Task: estimate the r²SCAN result for RuPd12Pt3 (P4/mmm).
Answer: absolute local spin moment on Ru including SOC 2.28 Bohr magnetons, absolute local spin moment on Pt including SOC 0.17 Bohr magnetons and total spin moment M_spin with spin–orbit coupling (SOC) 5.95 μB per formula unit